methylated a-SiO2 (SiOCH model) with 2.8 Si-CH3 and 1.4 OH per nm², triethylaluminium adsorbed, cell footprint 1.45 nm², gas pressure set to 10 Pa / transition-state theory on r²SCAN+rVV10 (remark: not checked against measurements; one patch of a glass that a learned potential made; the slab may have a lower form) / common logarithm of the fraction of sites occupied by the intact molecule at equilibrium at 250 °C, disregarding reactions -5.3
non-crystalline InGaZnO4, Zn atom (bonded to 4 O at 1.91 to 2.05 Å), sample 6, generated by quenching, no defect introduced / r²SCAN with semicore states (remark: such values missed their lab check; a learned potential made the glass) / QCC C_Q for Zn-67 48.7 MHz
bare TiO2 anatase (001) surface, surface Ti atom (bonded to 5 O; 0.6 Å below the surface's top heavy atom; one of 9 alike) / PBEsol ΔSCF on r²SCAN+rVV10 geometries (remark: the real surface's full reconstruction is left out; the substrate's Ti line converged slowly; less sure, as electrons probably drifted into a level that the hole pulls down; less sure for a transition metal in a compound) / Ti 2p3/2 BE shift from the substrate signal -0.32 eV
Si [Fd-3m], interstitial Pd at the extrinsic stacking fault on (111), charge 0, relative to its lowest site in the bulk / PBEsol on rescaled r²SCAN geometries (VASP) (remark: not checked against measurements) / relative energy of the site adjacent to 6 silicon atoms at a distance of 2.1 Å from the middle of the fault 0.026 eV